First-principles data

With DFT-r2SCAN, we obtain for Ga₅Zr₃ (Pmmm) a volume per atom of 18.0 Å³/atom.
Calculations on GaAgZr₂ (P4/mmm) with DFT-r2SCAN (remark: doubtful) yield a c-axis unscreened plasma energy of 3.292 eV and a ρλ product along [001] of 26.90 10⁻¹⁶ Ω m².
Calculations on HgZnSSe (R3m) with r²SCANh yield a volume per atom of 24.2 Å³/atom.
With DFT (LDA), we obtain for CuBaAs₂ (Cmcm) an average DOS within approximately ±0.2 eV of the Fermi level of 0.338 states/eV per atom.
Calculations on Au₂Ca₂SeTeF₂ (P4mm) with DFT-HSE06 (remark: without LO-TO splitting) yield a highest phonon wavenumber at q = 0 (without LO–TO splitting) of 287 cm-1.
With DFT-r2SCAN, we obtain for iridium (+1.6% biaxial strain parallel to (111)) an ab-plane electron-phonon resistivity at 300 K of 5.475 μΩ cm, a c-axis resistivity due to electron-phonon scattering at 300 K of 5.526 μΩ cm, a λe-ph of 0.475 and an electron mean free path (EMFP) at 300 K of 7.421 nm. As measured, unstrained Ir (Fm-3m) has a resistivity of 5.3 μΩ cm (293 K) and an electron–phonon coupling constant of 0.34 (by McMillan's formula, from Tc and Debye temperature with mu* = 0.13).
With PBEsol+D3, we obtain for Ca2HgCuP2 (P-6m2) a volume per atom of 19.6 Å³/atom.
Calculations on lanthanum orthotantalate (I4₁/a) (+2.4% biaxial strain parallel to (001)) with r²SCANh+SOC yield a theoretical band gap of 6.02 eV.
With DFT-r2SCAN, we obtain for CdLa₂Si (Fm-3m) a formation energy per atom of -0.47 eV per atom.
Calculations on PdV (Pmma) with HISS yield a theoretical band gap of 0.00 eV.
With DFT-r2SCAN, we obtain for V5Si (Cmmm) an average DOS within approximately ±0.2 eV of the Fermi level of 0.842 states/eV per atom.
Calculations on Sr₃SiO (Imma) with MACE-MPA-0+D3(BJ) (machine-learned potential) yield a VRH shear modulus G of 33.23 GPa, a polycrystalline Young's modulus (Hill) of 83.31 GPa, a Poisson's ratio (Hill) of 0.254, a polycrystalline P-wave velocity of 4.943 km s⁻¹, a transverse wave speed cT in a polycrystalline solid of 2.841 km s⁻¹ and a Debye temperature from elastic constants of 322.3 K.
With DFT-HSE06, we obtain for Mg2CuAgAl2 (C2/m) a volume per atom of 17.1 Å³/atom.
With HISS, we obtain for Ca4Cd (P-1) an average DOS within approximately ±0.4 eV of the Fermi level of 0.676 states/eV per atom.
With DFT-r2SCAN, we obtain for Ga₃N₂As (P6₃mc) a theoretical band gap of 0.00 eV.
Calculations on GaCd₂AgSe₄ (I-42m) with BEEF-vdW yield a volume per atom of 28.5 Å³/atom.
Calculations on calcium magnesium silicide (P6₃mc) with PET-OMAD-S (machine-learned potential) (remark: without LO-TO splitting) yield a highest phonon wavenumber at q = 0 (without LO–TO splitting) of 319 cm-1.
Calculations on Be2Au (Fd-3m) with N12 yield a formation energy per atom of -0.06 eV per atom.
Calculations on RhMo₂NbTa₂ (I4/mmm) with DFT-r2SCAN yield a theoretical band gap of 0.00 eV.
Calculations on AlGa₄As₂Sb₃ (Cm) with r²SCAN+rVV10 yield a theoretical band gap of 0.79 eV.
With r²SCANh, we obtain for ScInN2 (P3m1) (-1.5% uniaxial strain along [1-100]) a theoretical band gap of 2.35 eV.
Calculations on stannic sulfide (Pbca) (lattice parameters set to ZrS₂ values) with DFT-PBEsol yield a softest optical mode frequency at q = 0 (negative if unstable) of -43.63 cm-1.
With DFT (LDA), we obtain for AlIn₄P₅ (R3m) (remark: doubtful: it includes the strain energy of another functional's geometry) a formation energy per atom of -0.27 eV per atom.
Calculations on InAg₃Sr₂ (Cm) (at 1 GPa) with HSEsol+SOC yield a volume per atom of 25.5 Å³/atom.